DFT results

Compound; System; Method; Remark; log10 of the relative uptake rate on Cu(111) versus SiO2 at 150 °C; log10 of the relative uptake rate on Cu(111) versus SiO2 at 250 °C
bare Cu(111) vs. a-SiO2 (4.1 OH/nm²); "initial uptake of isopropoxodimethylaluminium after the inhibitor acetic acid (100 Pa; a layer with a one-molecule gap in each cell wherever it stays), precursor partial pressure 10 Pa"; transition-state theory on r2SCAN+rVV10 (no better than guessing on published processes); "this method missed its lab check on sticking probabilities; first steps on ideal surfaces, not a film's selectivity; one patch of a glass that a learned potential made; the reference surface relaxed to a lower form; the slab has a lower form; this approach missed its lab check on selectivity; uptake on Cu(111) may be too low"; 0.0; -0.1